optB86b-vdW predicts that a bilayer of GaSe-type GaInTe2 (Te-Ga-In-Te from the bottom) in AbbA BaaB stacking (stacking listed bottom to top, anions in uppercase) (remark: not checked against measurements) has a potential step ΔV (upper minus lower vacuum) of -186.5 mV, an interlayer shear phonon frequency with the layers treated as rigid of 11.7 cm^-1 and a layer-breathing phonon frequency with the layers treated as rigid of 21.6 cm^-1. rev-vdW-DF2 gives boron phosphide stacked AbA Ca on MoSSe whose S, Mo and Se planes run from the bottom up (atomic planes listed from the bottom, A/B/C for anions, layers strained to share one in-plane unit cell) (remark: not checked against measurements) a potential step ΔV (upper minus lower vacuum) of 911.8 mV and a layer-breathing phonon frequency with the layers treated as rigid of 51.2 cm^-1. HSE06-D3(BJ) on r2SCAN+rVV10 geometries gives WSe2 (6 layers) in stacking configuration AbA→BcB→CaC→AbA→CaC→AbA (stacking listed bottom to top, anions in uppercase) (remark: not checked against measurements) a potential step ΔV (upper minus lower vacuum) of -136.7 mV and a 2D electric polarization along the upward surface normal of -1.21 pC/m. optB86b-vdW gives an antiparallel bilayer of Bi2SeTe2 in AbCaB CbAcB stacking (stacking listed bottom to top, anions in uppercase) (remark: not checked against measurements) a potential step ΔV (upper minus lower vacuum) of 50.5 mV, an interlayer shear phonon frequency with the layers treated as rigid of 11.3 cm^-1, a layer-breathing phonon frequency with the layers treated as rigid of 18.5 cm^-1 and an average electrostatic potential at the top-layer atoms relative to the bottom-layer atoms of 49.8 mV. optB86b-vdW predicts that a bilayer of GaSe-type Ga2SeTe (Se-Ga-Ga-Te from the bottom) on SnSe2 in AbC AbbA stacking (atomic planes listed from the bottom, A/B/C for anions, layers strained to share one in-plane unit cell) (remark: not checked against measurements; rough, as the gap is nearly or fully closed) has a potential step ΔV (upper minus lower vacuum) of 480.4 mV, an interlayer shear phonon frequency with the layers treated as rigid of 16.3 cm^-1 and a layer-breathing phonon frequency with the layers treated as rigid of 24.5 cm^-1. rev-vdW-DF2 gives a parallel bilayer of CdI2-type ZnBr2 on PtSe2 in AbC CaB stacking (atomic planes listed from the bottom, A/B/C for anions, layers strained to share one in-plane unit cell) (remark: not checked against measurements) a potential step ΔV (upper minus lower vacuum) of 105.7 mV. rev-vdW-DF2 gives a bilayer of GaSe-type Ga2SSe (S-Ga-Ga-Se from the bottom) on PtSe2 in AbC AbbA stacking (atomic planes listed from the bottom, A/B/C for anions, layers strained to share one in-plane unit cell) (remark: not checked against measurements) a potential step ΔV (upper minus lower vacuum) of 394.3 mV, an interlayer shear phonon frequency with the layers treated as rigid of 17.3 cm^-1 and a layer-breathing phonon frequency with the layers treated as rigid of 23.4 cm^-1. HSE06-D3(BJ) on r2SCAN+rVV10 geometries predicts that a bilayer of GaSe-type GaInS2 (S-In-Ga-S from the bottom) on GaSe in AbbA BccB stacking (atomic planes listed from the bottom, A/B/C for anions, layers strained to share one in-plane unit cell) (remark: not checked against measurements) has a potential step ΔV (upper minus lower vacuum) of 363.8 mV. rev-vdW-DF2 predicts that a bilayer of α-In2Se3-type Al2Se3 (fourfold side down) in AbBcA CaAbC stacking (sites lettered from the bottom, anions in capitals) (remark: not checked against measurements; rough, as the gap is nearly or fully closed) has a potential step ΔV (upper minus lower vacuum) of -3300.0 mV, an interlayer shear phonon frequency with the layers treated as rigid of 12.6 cm^-1 and a layer-breathing phonon frequency with the layers treated as rigid of 26.4 cm^-1. HSE06-D3(BJ) on r2SCAN+rVV10 geometries predicts that a bilayer of SnSSe (S-Sn-Se from the bottom) on GaSe in AbbA CbA stacking (sites lettered from the bottom, anions in capitals, strained to a common lattice) (remark: not checked against measurements) has a potential step ΔV (upper minus lower vacuum) of 262.2 mV. optB86b-vdW gives a bilayer of SnSSe (S-Sn-Se from the bottom) on HfSe2 in AbC CaB stacking (atomic planes listed from the bottom, A/B/C for anions, layers strained to share one in-plane unit cell) (remark: not checked against measurements) a potential step ΔV (upper minus lower vacuum) of 351.4 mV. rev-vdW-DF2 predicts that a bilayer of GaSe-type Ga2SSe (S-Ga-Ga-Se from the bottom) in AbbA AccA stacking (sites lettered from the bottom, anions in capitals) (remark: not checked against measurements) has a potential step ΔV (upper minus lower vacuum) of 530.3 mV. optB86b-vdW predicts that a bilayer of α-In2Se3-type In2Te3 (fourfold side down) in AbBcA BaAcB stacking (stacking listed bottom to top, anions in uppercase) (remark: not checked against measurements; rough, as the gap is nearly or fully closed; a layer's own planes slip at some shifts, so it may keep its form only by symmetry) has a potential step ΔV (upper minus lower vacuum) of -1393.5 mV, an interlayer shear phonon frequency with the layers treated as rigid of 11.4 cm^-1 and a layer-breathing phonon frequency with the layers treated as rigid of 18.8 cm^-1. rev-vdW-DF2 predicts that ZrSSe(Se-Zr-S)/SnSe2, halfway between AbC AcB and AbC BaC, ZrSSe on top and its atoms listed from the bottom (atomic planes listed from the bottom, A/B/C for anions, layers strained to share one in-plane unit cell) (remark: not checked against measurements) has a potential step ΔV (upper minus lower vacuum) of 23.3 mV. HSE06-D3(BJ) on r2SCAN+rVV10 geometries gives an antiparallel MgCl2/ZrS2 heterobilayer with AbC BaC stacking (MgCl2 on top) (atomic planes listed from the bottom, A/B/C for anions, layers strained to share one in-plane unit cell) (remark: not checked against measurements) a potential step ΔV (upper minus lower vacuum) of 54.9 mV. optB86b-vdW gives a parallel bilayer of GaSe-type AlSe on ZrS2 in AbC AbbA stacking (atomic planes listed from the bottom, A/B/C for anions, layers strained to share one in-plane unit cell) (remark: not checked against measurements) a potential step ΔV (upper minus lower vacuum) of 119.2 mV, an interlayer shear phonon frequency with the layers treated as rigid of 18.5 cm^-1 and a layer-breathing phonon frequency with the layers treated as rigid of 35.6 cm^-1. optB86b-vdW gives a parallel bilayer of CdI2-type ZnBr2 on SnSe2 midway between AbC AbC and AbC BcA stacking (atomic planes listed from the bottom, A/B/C for anions, layers strained to share one in-plane unit cell) (remark: not checked against measurements) a potential step ΔV (upper minus lower vacuum) of 95.1 mV. HSE06-D3(BJ) on r2SCAN+rVV10 geometries predicts that a bilayer of ZrSSe (S-Zr-Se from the bottom) on ZrSSe (Se-Zr-S from the bottom) in AcB CaB stacking (stacking listed bottom to top, anions in uppercase) (remark: not checked against measurements) has a potential step ΔV (upper minus lower vacuum) of 0.4 mV. rev-vdW-DF2 predicts that the AbC CbA-stacked HfSSe/HfS2 heterobilayer with HfSSe on top, ordered S-Hf-Se from the bottom (atomic planes listed from the bottom, A/B/C for anions, layers strained to share one in-plane unit cell) (remark: not checked against measurements) has a potential step ΔV (upper minus lower vacuum) of -6.3 mV. HSE06-D3(BJ) on r2SCAN+rVV10 geometries gives a bilayer of GaSe-type GaInS2 (S-Ga-In-S from the bottom) on PtSe2 in AbC CaaC stacking (atomic planes listed from the bottom, A/B/C for anions, layers strained to share one in-plane unit cell) (remark: not checked against measurements) a potential step ΔV (upper minus lower vacuum) of -376.0 mV. rev-vdW-DF2 predicts that a bilayer of ZrSSe (Se-Zr-S from the bottom) on PtSe2 in AbC AbC stacking (sites lettered from the bottom, anions in capitals, strained to a common lattice) (remark: not checked against measurements) has a potential step ΔV (upper minus lower vacuum) of 12.3 mV, an interlayer shear phonon frequency with the layers treated as rigid of 21.5 cm^-1 and a layer-breathing phonon frequency with the layers treated as rigid of 31.5 cm^-1. HSE06-D3(BJ) on r2SCAN+rVV10 geometries predicts that a vertically stacked bilayer of HfSSe over SnS2 (HfSSe ordered S-Hf-Se from below) at the midway point between AbC AbC and AbC BcA stacking (atomic planes listed from the bottom, A/B/C for anions, layers strained to share one in-plane unit cell) (remark: not checked against measurements) has a potential step ΔV (upper minus lower vacuum) of -13.7 mV.